DFT results

Ge7Si6Sn3 (space group #8), neutral Sn vacancy defect (site 3 of 3), 32-atom host supercell by r²SCAN+SOC → DOS near E_F (about ±0.4 eV) 0.131 states/eV per atom
Cu8NbV3 (space group #12) by PBEsol (remark: doubtful: it relaxed to a cell whose proportions differ from the given one's by over 8%) → DOS near E_F (about ±0.4 eV) 0.785 states/eV per atom, energy of mixing ΔE_mix (reference states: NbCu2 and VCu2, both in space group Immm) 0.863 meV/atom